Calculations on SrAg5F8 in I-4m2 with r2SCAN yield a magnetic moment per atom of 0.0 μB per atom.

With HSE06, we obtain for potassium manganese fluoride in Imma a calculated minimum vertical gap between the valence and conduction bands of 5.31 eV.